DFT results

* V_O–2H complex near the Al₂O₃/As-terminated In₀.₅Ga₀.₅As(001) interface, depth 1.0 Å into a-Al₂O₃ above interface 1, the upper In₀.₅Ga₀.₅As(001) face with As termination: HISS (remark: one site in one model; one charge is only metastable; the glass itself may hold the carrier; includes a wider rearrangement of the stack; the same calculation in HSE06 missed its lab check) thermodynamic charge-state transition energy (0/-1) from the valence band top of In₀.₅Ga₀.₅As 1.47 eV, thermodynamic charge-state transition energy (0/-2) from the valence band top of In₀.₅Ga₀.₅As 0.96 eV